{"formula": "β-silicon nitride", "sg": "P63/m", "case": "Fe_i, charge +1, spin 3/2, about S6 symmetry, nucleus: Si with 4 N at 1.72 to 1.75 Å, 2.8 Å from the atom with the most spin, mean of 6 alike", "xc": "HSE06", "remark": "the isotropic part lacks core polarization", "isotropic ²⁹Si hyperfine coupling a [MHz]": -0.17, "axial ²⁹Si hyperfine coupling b (A∥ = a + 2b) [MHz]": -0.56}
{"formula": "Co at the coincidence interface of Mo(110) with Ta-terminated WC-type TaN(0001)", "case": "one solute atom per 1.05 nm², matched at 15:14 surface cells, rotated by 0.4°, TaN strained by 1.4% and -0.7%", "xc": "r²SCAN", "remark": "this method missed its lab check; an idealized interface, with no sites tried inside the TaN; the host has moments that may be an artifact", "Rice-Wang change in the work of separation per solute atom (negative if embrittling) (solute on the Mo fracture surface) [eV]": -0.16, "change in the work of separation per area (solute on the Mo fracture surface) [J/m²]": -0.02}